First-principles data

Sc$_{2}$Se (space group P6$_{3}$mc) by DFT (PBEsol) → formation energy -1.05 eV/atom
Na$_{2}$LiAg$_{3}$C$_{6}$ (space group R32) by DFT (r2SCAN) → formation energy 0.33 eV/atom
Nb$_{6}$PdAu (space group Pm$\bar{3}$) by hybrid DFT (HSE06) (remark: doubtful: it includes the strain energy of another functional's geometry) → formation energy -0.16 eV/atom
Cd$_{2}$MgZn$_{3}$S$_{2}$Se$_{4}$ (space group P1) by hybrid DFT (HSE06) → formation energy -0.94 eV/atom
Rh$_{2}$Ga$_{2}$Ge (space group P$\bar{3}$m1) by r²SCAN+D3(BJ)-ATM → formation energy -0.51 eV/atom
Ti$_{3}$Mo$_{3}$Si$_{4}$ (space group Amm2) by AM05 (remark: doubtful: it includes the strain energy of another functional's geometry) → formation energy -0.69 eV/atom
NiCuAs (space group P4/nmm) by DFT (PBEsol) → formation energy -0.16 eV/atom
MgCdZn2O4 (space group Amm2) by DFT-LDA → formation energy -1.72 eV/atom
K2TlAsCl6 (space group R3) by MS-PBEl → formation energy -1.25 eV/atom
BaMgAg (space group I4/mmm) by DFT (PBEsol) → formation energy -0.19 eV/atom
Ba$_{2}$Zn$_{3}$Ag (space group R$\bar{3}$m) by hybrid DFT (HSE06) (remark: doubtful: it includes the strain energy of another functional's geometry) → formation energy -0.10 eV/atom
SrMgLa$_{2}$ (space group Pmm2) by DFT-LDA → formation energy 0.04 eV/atom
Co3Cu2Ge (space group Cmmm) by MACE-MPA-0 (machine-learned potential) → formation energy 0.05 eV/atom
Mg$_{4}$AuAg$_{2}$ (space group R$\bar{3}$m) by rev-vdW-DF2 (remark: doubtful: it includes the strain energy of another functional's geometry) → formation energy -0.30 eV/atom
KNaZn$_{2}$Bi$_{2}$ (space group P4mm) by PET-MAD-S 1.6 (machine-learned potential) → formation energy -0.32 eV/atom
AgCoPd$_{2}$As$_{2}$ (space group P$\bar{4}$m2) by PET-OMat-S (machine-learned potential) → formation energy -0.03 eV/atom